Computed values

| Compound | Case | Functional | Remark | Result |
|---|---|---|---|---|
| non-crystalline Ga-Zn oxide of metal composition Ga:Zn = 2:1 | O atom (bonded to 2 Ga and 2 Zn; 2.86 Å from the defect) at interstitial H (charge -1; as H on metal; nearest metals Ga at 1.5 Å, Zn at 2.4 Å, Ga at 2.5 Å, Ga at 2.9 Å and Ga at 3.3 Å) | LAK on r2SCAN geometries | such values missed their lab check; a learned potential made the glass; usually not the lowest form at this charge | quadrupole coupling C_Q of ¹⁷O 2.07 MHz |
| non-crystalline Ga-Zn oxide of metal composition Ga:Zn = 1:2 | O atom (bonded to 1 Ga and 3 Zn; 2.43 Å from the defect) at an O vacancy holding one H (charge -1; as H on metal; the missing O was bonded to 1 Ga and 3 Zn; nearest metals Zn at 1.8 Å, Zn at 1.9 Å, Ga at 2.3 Å, Zn at 2.4 Å and Zn at 3.3 Å) | LAK on r2SCAN geometries | such values missed their lab check; a learned potential made the glass; metals trap two of the electrons, and in HSE06 such forms are almost never as stable as charge +1; includes a lasting rearrangement of the glass | quadrupole coupling C_Q of ¹⁷O -2.84 MHz |
| amorphous multicomponent oxide with In, Ga and Zn cations in a mole ratio of 4:1:1 | O atom (bonded to 1 In and 2 Ga; 2.95 Å from the defect) at an O vacancy holding one H (charge +1; as H on metal; the missing O was bonded to 2 In, 1 Ga and 1 Zn; nearest metals Ga at 1.9 Å, In at 2.3 Å, Zn at 2.5 Å, In at 2.7 Å and In at 3.9 Å) | LAK on r2SCAN geometries | such values missed their lab check; a learned potential made the glass | quadrupole coupling C_Q of ¹⁷O 5.65 MHz |
| non-crystalline Ga-Zn oxide of metal composition Ga:Zn = 5:1 | O atom (bonded to 4 Ga; 3.73 Å from the defect) at interstitial H (charge -1; as H on metal; nearest metals Ga at 1.7 Å, Zn at 1.7 Å, Ga at 3.0 Å, Ga at 3.1 Å and Ga at 3.2 Å) | HSE06 on r2SCAN geometries | such values missed their lab check; a learned potential made the glass; usually not the lowest form at this charge; includes a lasting rearrangement of the glass | quadrupole coupling C_Q of ¹⁷O -2.22 MHz |
| amorphous In-Zn oxide (In:Zn = 1:5) | O atom (bonded to 1 In and 3 Zn; 2.91 Å from the defect) at interstitial H (charge -1; as H on metal; nearest metals Zn at 1.7 Å, Zn at 1.7 Å, Zn at 2.1 Å, Zn at 2.6 Å and In at 3.1 Å) | r2SCAN | such values missed their lab check; a learned potential made the glass; usually not the lowest form at this charge | quadrupole coupling C_Q of ¹⁷O -1.56 MHz; field-gradient asymmetry η 0.42 |
| amorphous multicomponent oxide with In, Ga and Zn cations in a mole ratio of 10:1:1 | O atom (bonded to 4 In; 2.58 Å from the defect) at interstitial H (charge +1; as a hydroxyl; nearest metals In at 2.7 Å, In at 2.7 Å, In at 2.7 Å, In at 3.2 Å and In at 3.2 Å) | LAK on r2SCAN geometries | such values missed their lab check; a learned potential made the glass; the structure isn't a minimum in HSE06 | quadrupole coupling C_Q of ¹⁷O 2.16 MHz |
| non-crystalline In-Ga oxide of metal composition In:Ga = 1:2 | O atom (bonded to 1 In and 2 Ga; 3.94 Å from the defect) at an O vacancy (charge +2; the missing O was bonded to 1 In and 2 Ga; nearest metals In at 2.4 Å, Ga at 2.5 Å, Ga at 2.6 Å, Ga at 2.8 Å and Ga at 3.2 Å) | LAK on r2SCAN geometries | such values missed their lab check; a learned potential made the glass; includes a lasting rearrangement of the glass | quadrupole coupling C_Q of ¹⁷O 4.91 MHz |
| amorphous-phase Ga$_2$O$_3$ | O atom (bonded to 3 Ga; 3.29 Å from the defect) at an O vacancy holding two H (charge +2; as one H on metal and a hydroxyl; the missing O was bonded to 3 Ga; nearest metals Ga at 1.7 Å, Ga at 2.1 Å, Ga at 2.9 Å, Ga at 3.3 Å and Ga at 3.4 Å) | HSE06 on r2SCAN geometries | such values missed their lab check; a learned potential made the glass | quadrupole coupling C_Q of ¹⁷O 3.16 MHz |
| amorphous-phase In$_2$O$_3$ | O atom (bonded to 3 In; to 4 In without the defect; 3.60 Å from the defect) at an O vacancy with one H 2.8 Å away (charge -1; as H on metal; the missing O was bonded to 4 In; the metals nearest to the vacant site are In at 1.8 Å, In at 2.1 Å, In at 2.1 Å, In at 2.6 Å and In at 3.7 Å) | HSE06 on r2SCAN geometries | such values missed their lab check; a learned potential made the glass; it may ionize in a larger cell; metals trap two of the electrons, and in HSE06 such forms are almost never as stable as charge +1 | quadrupole coupling C_Q of ¹⁷O 5.51 MHz |
| non-crystalline In-Ga oxide of metal composition In:Ga = 2:1 | O atom (bonded to 2 In and 1 Ga; 2.37 Å from the defect) at an O vacancy (charge +2; the missing O was bonded to 4 In; nearest metals In at 1.8 Å, In at 2.3 Å, In at 2.5 Å, In at 2.8 Å and Ga at 3.5 Å) | r2SCAN | such values missed their lab check; a learned potential made the glass; includes a lasting rearrangement of the glass | quadrupole coupling C_Q of ¹⁷O -5.22 MHz; field-gradient asymmetry η 0.81 |
| amorphous In-Ga-Zn oxide (In:Ga:Zn = 2:1:1) | O atom (bonded to 3 In and 1 Zn; 2.07 Å from the defect) at interstitial H (charge -1; as a hydroxyl; nearest metals Ga at 2.2 Å, Zn at 2.3 Å, In at 2.4 Å, In at 3.0 Å and In at 3.0 Å) | r2SCAN | such values missed their lab check; a learned potential made the glass; it may ionize in a larger cell; metals trap two of the electrons, and in HSE06 such forms are almost never as stable as charge +1 | quadrupole coupling C_Q of ¹⁷O 1.53 MHz; field-gradient asymmetry η 0.82 |
| non-crystalline In-Ga oxide of metal composition In:Ga = 1:5 | O atom (bonded to 3 Ga; 2.42 Å from the defect) (the higher in coupling of 2 such) at an O vacancy with two H 4.2 and 7.2 Å away (charge +2; as one H on metal and a hydroxyl; the missing O was bonded to 3 Ga; the metals nearest to the vacant site are Ga at 1.9 Å, Ga at 2.2 Å, Ga at 2.3 Å, Ga at 3.0 Å and Ga at 3.0 Å) | r2SCAN | such values missed their lab check; a learned potential made the glass | quadrupole coupling C_Q of ¹⁷O 5.73 MHz; field-gradient asymmetry η 0.37 |
| amorphous multicomponent oxide with In, Ga and Zn cations in a mole ratio of 1:1:2 | O atom (bonded to 3 In; 3.12 Å from the defect) at an O vacancy (charge 0; the missing O was bonded to 2 In and 1 Ga; nearest metals Ga at 1.5 Å, In at 1.7 Å, In at 2.2 Å, Ga at 3.3 Å and Ga at 3.5 Å) | HSE06 on r2SCAN geometries | such values missed their lab check; a learned potential made the glass | quadrupole coupling C_Q of ¹⁷O 5.01 MHz |
| non-crystalline Ga-Zn oxide of metal composition Ga:Zn = 1:1 | O atom (bonded to 2 Ga and 1 Zn; 2.79 Å from the defect) at an O vacancy (charge 0; the missing O was bonded to 1 Ga and 2 Zn; nearest metals Ga at 1.4 Å, Zn at 1.5 Å, Zn at 1.8 Å, Ga at 3.3 Å and Ga at 3.4 Å) | r2SCAN | such values missed their lab check; a learned potential made the glass | quadrupole coupling C_Q of ¹⁷O 3.06 MHz; field-gradient asymmetry η 0.07 |
| non-crystalline Ga-Zn oxide of metal composition Ga:Zn = 1:5 | O atom (bonded to 1 Ga and 2 Zn; 3.01 Å from the defect) at an O vacancy (charge 0; the missing O was bonded to 1 Ga and 2 Zn; nearest metals Zn at 1.6 Å, Zn at 1.6 Å, Ga at 1.6 Å, Zn at 3.2 Å and Zn at 3.4 Å) | r2SCAN | such values missed their lab check; a learned potential made the glass; the sign means little, as η is near 1 | quadrupole coupling C_Q of ¹⁷O 4.53 MHz; field-gradient asymmetry η 0.92 |
| amorphous multicomponent oxide with In, Ga and Zn cations in a mole ratio of 1:4:1 | O atom (bonded to 1 Ga and 2 Zn; 3.41 Å from the defect) at an O vacancy (charge 0; the missing O was bonded to 3 Ga; nearest metals Ga at 1.2 Å, Ga at 1.7 Å, Ga at 3.0 Å, Zn at 3.1 Å and Ga at 3.5 Å) | LAK on r2SCAN geometries | such values missed their lab check; a learned potential made the glass | quadrupole coupling C_Q of ¹⁷O -3.18 MHz |
| amorphous multicomponent oxide with In, Ga and Zn cations in a mole ratio of 1:3:6 | O atom (bonded to 2 Ga and 1 Zn; 2.99 Å from the defect) at an O vacancy (charge +2; the missing O was bonded to 1 Ga and 2 Zn; nearest metals Zn at 2.3 Å, Zn at 2.4 Å, Zn at 2.9 Å, Ga at 3.0 Å and Ga at 3.1 Å) | LAK on r2SCAN geometries | such values missed their lab check; a learned potential made the glass; includes a lasting rearrangement of the glass | quadrupole coupling C_Q of ¹⁷O 4.39 MHz |
| non-crystalline In-Zn oxide of metal composition In:Zn = 1:3 | O atom (bonded to 1 In and 3 Zn; 3.86 Å from the defect) at an O vacancy holding one H (charge -1; as H on metal; the missing O was bonded to 1 In and 3 Zn; nearest metals Zn at 1.3 Å, In at 2.0 Å, Zn at 2.1 Å, Zn at 2.3 Å and Zn at 3.1 Å) | r2SCAN | such values missed their lab check; a learned potential made the glass; it may ionize in a larger cell; metals trap two of the electrons, and in HSE06 such forms are almost never as stable as charge +1 | quadrupole coupling C_Q of ¹⁷O 3.03 MHz; field-gradient asymmetry η 0.54 |
| non-crystalline In-Zn oxide of metal composition In:Zn = 1:1 | O atom (bonded to 1 In and 3 Zn; 3.84 Å from the defect) at an O vacancy (charge +2; the missing O was bonded to 1 In and 3 Zn; nearest metals In at 1.9 Å, Zn at 2.2 Å, Zn at 2.6 Å, Zn at 3.0 Å and Zn at 3.3 Å) | r2SCAN | such values missed their lab check; a learned potential made the glass; includes a lasting rearrangement of the glass; the sign means little, as η is near 1 | quadrupole coupling C_Q of ¹⁷O 3.05 MHz; field-gradient asymmetry η 0.93 |
| amorphous multicomponent oxide with In, Ga and Zn cations in a mole ratio of 1:2:1 | O atom (neighbours Ga at 1.94 Å (which has 4 O), Ga at 2.12 Å (5 O), In at 2.15 Å (6 O), In at 2.30 Å (4 O); 2.18 Å from the defect) at an O vacancy with one H 3.5 Å away (charge -1; as H on metal; the missing O was bonded to 1 In and 2 Ga; the metals nearest to the vacant site are In at 1.5 Å, Ga at 1.7 Å, In at 2.6 Å, Ga at 2.9 Å and Ga at 3.2 Å) | LAK on r2SCAN geometries | such values missed their lab check; a learned potential made the glass; metals trap two of the electrons, and in HSE06 such forms are almost never as stable as charge +1 | quadrupole coupling C_Q of ¹⁷O 0.99 MHz; field-gradient asymmetry η 0.61 |
| non-crystalline In-Ga oxide of metal composition In:Ga = 3:1 | O atom (bonded to 2 In and 1 Ga; 2.88 Å from the defect) at an O vacancy with one H 2.3 Å away (charge -1; as H on metal; the missing O was bonded to 3 In; the metals nearest to the vacant site are In at 1.3 Å, In at 2.0 Å, In at 2.5 Å, In at 3.7 Å and In at 3.8 Å) | r2SCAN | such values missed their lab check; a learned potential made the glass; the structure isn't a minimum in HSE06; it may ionize in a larger cell; metals trap two of the electrons, and in HSE06 such forms are almost never as stable as charge +1 | quadrupole coupling C_Q of ¹⁷O 5.16 MHz; field-gradient asymmetry η 0.29 |
| amorphous multicomponent oxide with In, Ga and Zn cations in a mole ratio of 3:2:1 | O atom (bonded to 1 In and 2 Ga; 2.35 Å from the defect) at an O vacancy holding one H (charge -1; as H on metal; the missing O was bonded to 1 In, 1 Ga and 2 Zn; nearest metals Ga at 1.8 Å, Zn at 2.1 Å, In at 2.4 Å, Zn at 2.7 Å and Ga at 3.2 Å) | LAK on r2SCAN geometries | such values missed their lab check; a learned potential made the glass; it may ionize in a larger cell; metals trap two of the electrons, and in HSE06 such forms are almost never as stable as charge +1 | quadrupole coupling C_Q of ¹⁷O -4.76 MHz |
| amorphous multicomponent oxide with In, Ga and Zn cations in a mole ratio of 2:1:2 | O atom (bonded to 3 In; 3.07 Å from the defect) at an O vacancy holding one H (charge +1; as H on metal; the missing O was bonded to 1 Ga and 3 Zn; nearest metals Zn at 2.0 Å, Zn at 2.2 Å, Ga at 2.3 Å, Zn at 2.7 Å and Zn at 3.3 Å) | HSE06 on r2SCAN geometries | such values missed their lab check; a learned potential made the glass | quadrupole coupling C_Q of ¹⁷O 2.87 MHz |
| amorphous In-Ga-Zn oxide (In:Ga:Zn = 2:3:1) | O atom (bonded to 1 In and 3 Ga; 3.56 Å from the defect) at an O vacancy (charge +2; the missing O was bonded to 2 In and 2 Ga; nearest metals Ga at 2.2 Å, In at 2.4 Å, In at 2.5 Å, Ga at 3.0 Å and Ga at 3.3 Å) | HSE06 on r2SCAN geometries | such values missed their lab check; a learned potential made the glass | quadrupole coupling C_Q of ¹⁷O 4.51 MHz |